Computed values

| Crystal | Symmetry | Case | Theory | Remark | Result |
|---|---|---|---|---|---|
| FeB-type LaSi | Pnma | neutral Si vacancy, 32-atom cell, Si-rich | PBEsol | - | formation energy 2.34 eV |
| ClGe2PZr2 | P4mm, No. 99 | point defect Se_P, 1 of 4 replaced | PBE | doubtful | density of states within about 0.4 eV of the Fermi level 0.280 states/eV per atom |
| In2Ga3Sb5 | Cm | neutral Sb vacancy (site 1 of 5), 30-atom cell, from the pure elements | PET-OMat-S (machine-learned potential) | - | formation energy 2.46 eV |
| β-N4Sn3 (0001) surface | - | slab thickness = 5.2 Å | PBEsol | - | electron affinity 5.61 eV |
| C2GePb3 (11-20) surface | P3m1, No. 156 | slab thickness = 4.0 Å | LDA | - | ionization potential 4.77 eV |
| B2ScV | Pmn21, No. 31 | - | PET-OMAD-S (machine-learned potential) | without LO-TO splitting | highest zone-center phonon 758 cm-1 |
| Sn2PbGe8Si3 | Cm | - | PET-OMat-S (machine-learned potential) | - | formation energy 0.11 eV/atom |
| TiPdSi2 | P21/m | - | LDA | - | density of states within about 0.2 eV of the Fermi level 0.361 states/eV per atom |